Computed values

compound & system & theory & remark & oxygen-17 quadrupolar coupling C_Q [MHz] & EFG asymmetry parameter η \\
\hline
low-density non-crystalline InGaZnO$_{4}$ (mass density 4.75 g/cm³) & O atom (bonded to 1 Ga and 2 Zn; 3.34 Å from the defect) at an O vacancy holding two H (charge +2; as one H on metal and a hydroxyl; the missing O was bonded to 1 In and 3 Zn; nearest metals Zn at 1.9 Å, In at 1.9 Å, Zn at 2.0 Å, Zn at 3.1 Å and Zn at 3.2 Å) & DFT-r2SCAN & such values missed their lab check; a learned potential made the glass & 4.78 & 0.51 \\